Simulation summary

[r²SCAN+U] BeMnSi2O6 (C2/c): mean Bader atomic volume of beryllium = 1.4 Å3, mean Bader atomic volume of manganese = 10.7 Å3, mean Bader atomic volume of silicon = 2.8 Å3, mean Bader atomic volume of oxygen = 15.1 Å3
[r²SCAN+rVV10] Ag8BiTe6 (R-3, rhombohedral): mean Bader atomic volume of silver = 19.6 Å3, mean Bader atomic volume of bismuth = 25.6 Å3, mean Bader atomic volume of tellurium = 33.6 Å3